First-principles data

monoclinic Nb3Mo4 [C2/m, monoclinic] by PBE → atomic volume 16.7 Å^3/atom